{"formula": "Ga(C2H5)2(CH3)···Zn(C2H5)(CH3) product complex formed by gas-phase ligand exchange between Ga(C2H5)(CH3)2 and Zn(C2H5)2", "case": "multiplicity = 1", "xc": "r2SCAN-D4//ωB97X-D3(BJ)", "remark": "not checked against measurements", "H_rel (298 K, separated reactants as zero) [kJ mol⁻¹]": -38.7}
{"formula": "monoclinic HfO2", "sg": "P21/c, monoclinic", "case": "Fe(i), most stable configuration of each charge state", "xc": "DD-r2SCAN", "remark": "the supercell may bias an open shell's anisotropy; not checked against measurements", "lowest principal value of the force dipole tensor at defect charge q = +1, Fermi level at the top of the valence band (positive when it dilates the crystal) [eV]": 1.5, "intermediate principal value of the elastic dipole tensor (positive = expansive) for charge state +1, Fermi level at the VBM [eV]": 9.3, "maximum eigenvalue of the elastic dipole tensor Pij for q = +1 and EF = E_VBM (positive = expansive) [eV]": 14.4}
{"formula": "O interstitial in amorphous Ga-Zn-O (Ga:Zn = 1:1)", "case": "site stable as a peroxide at charge 0, O coordinated by Ga (1.92 Å) and Ga (1.93 Å), its partner O by Zn (2.04 Å) and Zn (2.13 Å), with EF at the CBM and the chemical potential taken from ½O2", "xc": "HISS", "remark": "a learned potential made the glass; not checked against measurements, and a related check on crystals missed; one site in one model; may include the glass's own relaxation", "formation energy of the defect in the 0 charge state [eV]": 1.09}
{"formula": "monoclinic ZrO2", "case": "N(O)-N(O), charge +3, spin 1/2, on the O site with 3 Zr at a mean 2.09 Å and the O site with 3 Zr at a mean 2.09 Å, about C1 symmetry, nucleus: Zr with 5 O at 2.01 to 2.13 Å and 2 N at 2.30 to 2.36 Å, 2.3 Å from the atom with the most spin", "xc": "HSE06 hybrid DFT", "remark": "the isotropic part lacks core polarization", "⁹¹Zr anisotropic hyperfine coupling constant b (A∥ = a + 2b) [MHz]": -11.2}
{"formula": "thallium-doped InP (F-43m) with a dopant concentration of 6.1×10²⁰ atoms/cm³ (3.12% of the indium replaced)", "case": "neutral dopant repeated periodically, cell clamped at the dopant-free r2SCAN+rVV10 lattice, SO coupling ignored", "xc": "r2SCAN meta-GGA", "remark": "not checked against measurements", "valence-band shift ΔEv relative to the undoped crystal, aligned at the host cores [eV]": 0.014, "VBM spectral weight [%]": 100, "Tl character at the top of the valence band [%]": 1.0, "EC(doped) − EC(undoped) with the host cores aligned [eV]": -0.048, "Bloch spectral weight of the CB edge [%]": 98, "Tl contribution to the conduction band minimum [%]": 3.4}
{"formula": "O3 adsorbed at bare 4H-SiC (11-20)", "case": "intact molecule, surface coverage 0.93 nm^-2", "xc": "HSE06-D3//r2SCAN+rVV10", "remark": "the same calculation in r2SCAN+rVV10 missed its lab check; at best metastable, as a reacted form is lower in r2SCAN+rVV10", "adsorption energy, defined as E(adsorbate/surface) − E(surface) − E(free adsorbate) [eV]": -4.45}
{"formula": "MgZnO2", "sg": "Pmc21", "case": "interstitial Co, an ordered alloy, in the growth that favours it most, with chemical potentials relative to the elements of 0 eV for Co", "xc": "r2SCAN with HSE06 band edges", "remark": "a lower state may be missing; the defect may not keep this charge in a larger cell; an unsure finite-size correction; not checked against measurements", "energy of formation for net charge +4 with the electron chemical potential at the VBM [eV]": -1.38}
{"formula": "gaseous InCl2(hfac)", "case": "name: dichloro(hexafluoroacetylacetonato)indium", "xc": "ωB97M-V//ωB97X-D3(BJ)", "C 2p component of the MO emptied upon vertical ionization [%]": 56, "O 2p component of the MO emptied upon vertical ionization [%]": 37, "hole-orbital RMS radius (vertical ionisation) [Å]": 1.8}
{"formula": "hafnium zirconium oxide (HfZrO4)", "sg": "Pc, monoclinic", "case": "N(O)-Sr(Hf), polar orthorhombic phase, Hf and Zr in alternate (001) planes, charge -1, on the O site with 2 Hf at 2.12 to 2.24 Å and 2 Zr at 2.15 to 2.26 Å, atom: Sr with 7 O at 2.30 to 2.87 Å and 1 N at 2.53 Å, part of the defect", "xc": "HSE06 ΔSCF on r2SCAN geometries", "remark": "such values missed their lab check, which had only other elements", "Sr 3d XPS chemical shift vs. Sr on the Hf site (q = -2) [eV]": 0.62}
{"formula": "a-InGaZnO (In:Ga:Zn = 1:1:2)", "case": "In atom (bonded to 5 O; 3.51 Å from the defect) at interstitial H (charge +1; as a hydroxyl; nearest metals Zn at 2.3 Å, Zn at 2.4 Å, Ga at 2.8 Å, Zn at 3.1 Å and Ga at 3.2 Å)", "xc": "HSE06 on r2SCAN geometries", "remark": "such values missed their lab check, which had only other elements; a learned potential made the glass", "¹¹⁵In quadrupole coupling C_Q (eQV_zz/h) [MHz]": 113}
{"formula": "Ge", "case": "Al(Ge)-S(Ge), at the measured lattice, charge 0, spin 1/2, about C3v symmetry, nucleus: Ge with 4 Ge at 2.45 to 2.46 Å, 2.45 Å from the atom with the most spin, mean of 6 alike", "xc": "DD-PBE0 on HSE06 geometries", "remark": "the cell is far too small for this state; sensitive to the k-mesh; the isotropic part lacks core polarization", "isotropic ⁷³Ge hyperfine constant [MHz]": -6.72, "b(⁷³Ge) (hyperfine tensor with A∥ = a + 2b) [MHz]": -0.36}
{"formula": "cubic C", "sg": "Fd-3m, cubic", "case": "B(C)-Va(C), spin-polarized, total moment 1 μB at charge state -2 and 0 μB at charge state -3", "xc": "r2SCAN meta-GGA", "remark": "the pair isn't bound at some charges; an unsure charge correction; one charge would lose its carrier to a band", "ΔQ (-2/-3) [amu^½ Å]": 0.64, "maximum atomic displacement between charge states -2 and -3 [Å]": 0.13}
{"formula": "rearranged form of amorphous Si3N4 with NH2 and NH", "case": "one impact of a neutral 50 eV Ar atom, incident at 55° from the normal, on a line that passes 1.34 Å from H 2.4 Å below the top and 1.36 Å from N 3.0 Å below the top, slab at 0 K", "xc": "PBEsol molecular dynamics", "remark": "not checked against measurements; one trajectory, not a mean; a learned potential made the glass", "number of original slab bonds still broken between the remaining atoms after relaxation": 1, "count of newly formed bonds among the remaining slab atoms after relaxation": 1}
{"formula": "reaction Cu(hfac)(cod)(g) + 1/2 H2(g) → Cu(s) + Hhfac(g) + cod(g)", "case": "Hhfac: hexafluoroacetylacetone (enol), cod: 1,5-cyclooctadiene, hfac: hexafluoroacetylacetonate", "xc": "optB88-vdW//rev-vdW-DF2", "remark": "this method missed its lab check, putting depositions too far uphill", "ΔE_elec of reaction [eV]": 0.11, "ΔG_rxn (200 °C, each gas at 1 bar) [eV]": -0.37, "ΔG_rxn (300 °C, each gas at 1 bar) [eV]": -0.48, "ΔG_rxn (400 °C, each gas at 1 bar) [eV]": -0.58}
{"formula": "amorphous HfO2 on amorphous InGaZnO4", "case": "O atom (bonded to 1 Ga at 1.84 Å and 2 In at 2.11 to 2.26 Å; 1.5 Å from the defect's centre; 5.0 Å into the amorphous InGaZnO4 from the interface) at interstitial H (charge +1; 4.0 Å into the amorphous InGaZnO4 from the interface) in a stack", "xc": "HSE06 hybrid DFT", "remark": "one small model of the interface", "net charge on O from ground-state IAO population analysis [e]": -0.83}
{"formula": "Ir(111) surface with a 1/4 ML (2×2) oxygen overlayer in fcc hollow sites", "case": "C atom (bonded to 3 H and N; C-N 1.46 Å; one of 3 alike) of intact adsorbed Al(NMe2)3, θ = 0.98 nm⁻²", "xc": "r2SCAN ΔSCF on r2SCAN+rVV10 geometries", "remark": "its lab check passed, but had no case like this", "C 1s binding energy (referenced to the Fermi level, calibrated to one measured line) [eV]": 285.33}
{"formula": "sapphire (Al2O3)", "case": "Cr(Al), q = +1, S = 1, approximate C1 symmetry", "xc": "DD-PBE0 on HSE06 geometries", "total net spin on aluminum atoms [electrons]": 0.02, "total net spin on chromium atoms [electrons]": 1.96, "total net spin on oxygen atoms [electrons]": 0.02}
{"formula": "SiH2Cl adsorbed on the Si-terminated NbSi2(10-12) surface pre-covered by 9.1 Cl nm⁻²", "case": "lateral cell area: 1.53 nm²", "xc": "rev-vdW-DF2", "remark": "the surface itself rearranges; the layer rearranges into a higher form than its reference, and a lower one may exist; an adsorbed state may be short-lived; the layer has a lower arrangement that the search missed; the search may have missed a lower arrangement of the layer; may include a further rebuilding of the surface", "shortest adsorbate-surface Si-Si bond length [Å]": 2.41, "internal Si-H bond length of the adsorbate [Å]": 1.49, "internal Si-Cl bond length of the adsorbate [Å]": 2.10}
{"formula": "hexagonal ZnO (P63mc) with Bi substituting for 2.78% of the Zn atoms (1.2×10²¹ cm⁻³)", "case": "non-SOC calculation, ordered array of neutral impurities, host at its undoped r2SCAN lattice constants", "xc": "r2SCAN meta-GGA", "remark": "not checked against measurements", "rigid-band Fermi level above the CBM of the pristine host at the same electron density [eV]": 1.216, "electronic density of states at EF from the undoped band structure, rigidly filled with the same number of conduction electrons [per eV per cm³]": 2e+21}
{"formula": "solid Pd(C8H8F6NO2)2 (C8H8F6NO2 has SMILES COCCN=C(C=C([O-])C(F)(F)F)C(F)(F)F)", "case": "molecular crystal, space group P-1, 2 formula units per primitive cell, an ordered model of a disordered crystal", "xc": "rev-vdW-DF2", "remark": "this method missed its lab check on differences between like compounds; probably too high, as the crystal has no thermal expansion or disorder", "entropy change from crystal to vapour at 298 K and a pressure of 1 bar [J/(mol K)]": 268}
{"formula": "AlN with dual cation substitution by Sr (4.17%) and Si (4.17%) in the layered-hexagonal (h-BN-type) phase, layers held planar", "case": "0 GPa, Al44Sr2Si2N48 quasirandom supercell, single configuration", "xc": "r2SCAN+rVV10", "effective coordination number of Al": 4.5, "average first-shell bond length of Al [Å]": 1.949, "effective coordination number of Sr": 5.0, "average first-shell bond length of Sr [Å]": 2.282, "effective coordination number of Si": 4.6, "average first-shell bond length of Si [Å]": 1.863}
{"formula": "rutile (TiO2)", "case": "F(O)-F(O), charge 0, spin 1, about C2 symmetry, nucleus: Ti with 6 O at 1.91 to 2.00 Å, 3.56 Å from the atom with the most spin, mean of 2 alike", "xc": "r2SCAN on HSE06 geometries", "remark": "hardly checked against measurements for such a metal; the orbital term is left out, and may be large; in a test radical the isotropic part was over 25% off the all-electron value", "⁴⁷Ti anisotropic hyperfine coupling b (A∥ = a + 2b) [MHz]": -0.19}
{"formula": "reaction Al(CH3CH(CH2)CH3)I2* → Al(CH3CH(CH2)CH3)I* + I* on Al-terminated D023-ZrAl3(110)", "xc": "rev-vdW-DF2", "remark": "this method missed its lab check; no saddle was found on the path; a reactant or product has no intact minimum", "E_max of the proposed path vs. gas-phase reactant [eV]": -2.29}
{"formula": "low-cristobalite SiO2(101) (single-silanol coverage: 4.9 nm⁻²)", "case": "band of the Si-O stretch of O bonded to Hf and Si (mixed with the Hf-O stretch of O bonded to Hf and Si; one mode per cell) at the reacting site after the step O-HfCl3* + MeOH → O-HfCl2(OMe)* + HCl (earlier: HfCl4 binds at O-H and loses Cl as HCl), A_cell = 1.6 nm²", "xc": "r2SCAN+rVV10", "remark": "such values missed their lab check in r2SCAN+rVV10; the product may have lower forms", "wave number (harmonic) [cm⁻¹]": 1033, "harmonic freq. (deuterated, H → D) [cm⁻¹]": 1039}